{"formula": "MgPtTlSi", "sg": "P6₃mc", "xc": "PET-OMAD-S (machine-learned potential)", "maximum phonon frequency at Γ (simulation cell) [cm⁻¹]": 374.4}
{"formula": "Co3Ag", "sg": "P63/mmc", "xc": "PBEsol", "remark": "doubtful", "DOS within ~0.4 eV of EF [states/eV per atom]": 1.144, "spin polarisation in the vicinity of the Fermi level [%]": -73.27}
{"formula": "AlInMnNi", "sg": "P4/mmm", "case": "m/n superlattice, m = 2, n = 2", "xc": "PBE", "volume per atom [Å^3/atom]": 15}
{"formula": "CrMoN₂", "sg": "P-3m1", "xc": "MACE-MPA-0 (machine-learned potential)", "elastic stiffness constant C44 [GPa]": 196.8, "polycrystalline Poisson's ratio ν (Hill average)": 0.298, "polycrystalline longitudinal sound velocity [km/s]": 9.188, "shear sound speed (polycrystalline) [km/s]": 4.927, "Debye temperature ΘD from the average sound velocity [K]": 780.0}